DFT results

SiHCH<sub>3</sub>* → CH<sub>3</sub>* + SiH* step on the Si-terminated PtSi(011) surface, indexed with b < a < c
functional: harmonic transition-state theory on RPBE//rev-vdW-DF2
remark: a stray imaginary mode, so a lower structure may lie near
base-10 logarithm of the forward reaction rate constant in s⁻¹ at 200 °C: 0.4
base-10 logarithm of the forward reaction rate constant in s⁻¹ at 300 °C: 2.6
base-10 logarithm of the forward reaction rate constant in s⁻¹ at 400 °C: 4.1
log10 of the reverse rate constant in s⁻¹ at 300 °C, per site at unit coverages: -1.1